We ran DFT (r2SCAN) on tantalum solute at the Σ9 (114)[1-10] coincidence-site-lattice symmetric tilt boundary in bcc molybdenum (on a Mo site at a distance of 2.9 Å from the grain boundary plane, 1 solute atom per 0.84 nm² of boundary) (remark: this method missed its lab check) and found that its segregation energy from a substitutional site in bulk Mo (negative if bound) is 0.05 eV.